## [La(C5H7O2)(OH)(H2O)4]⁺(aq), distorted pentagonal bipyramidal, singlet, ligand bound by 2 carbonyl O; ligand, in any protonation state: acetylacetonate
ωB97M-V/SMD//B3LYP-D4 with no outer waters results
Wiberg bond order between La and the ligand's carbonyl O: 0.36
WBO(La–OH): 0.74
lowest La–OH2 Wiberg bond index: 0.21
maximum La–OH₂ Wiberg bond index: 0.24